[r2SCAN+U fit to orders, mean field] Mn2CrF6 (space group C2/m), transition: Curie: TC^MFA (total-energy mapping) = 34 K
[r2SCANh] magnesium silicon nitride (space group Pmc2₁, #26): average volume per atom = 10.5 Å3/atom